We ran r²SCAN+SOC on Cu$_2$Pd$_3$Ge (space group Cmmm, no. 65) and found that its density of states within about 0.2 eV of the Fermi level is 0.259 states/eV per atom.

When Ti$_2$CS (space group R3m, no. 160) is calculated with WC (remark: doubtful: the average over energy may be far from the value at the Fermi level itself, and can even change the other way), the density of states within about 0.2 eV of the Fermi level is 0.166 states/eV per atom.